Computed values

- Ni2SrSi2 (space group #139): PET-OMat-S (machine-learned potential) elastic constant C44 64.39 GPa, Poisson's ratio (Hill average) 0.250, longitudinal speed of sound in a polycrystal 5.323 km/s, transverse speed of sound in a polycrystal 3.072 km/s, elastic Debye temperature 397.9 K
- IrB (space group #129): GGA-PBEsol phonon-limited resistivity at 300 K 14.8 μΩ cm
- Al4CdN4Te (space group #160): GGA-PBEsol lowest optical phonon at the zone centre (negative if imaginary) 29.25 cm⁻¹
- In2AlMg (space group #119): GGA-PBEsol volume 21.8 Å³/atom